Simulation summary

aqueous cleavage of the Si-Br bond of Si(SiH3)3-Br (a cluster model of silicon after a halogen's etch) by HO2⁻ (keeping its O-O bond), 3 additional explicit H₂O, etchant at 1 mol L⁻¹, associative reaction path by ωB97M-V/SMD//B3LYP-D4 (remark: this method missed its lab check) => G(adduct intermediate) − G(separated reactants) at 25 °C -67.2 kJ/mol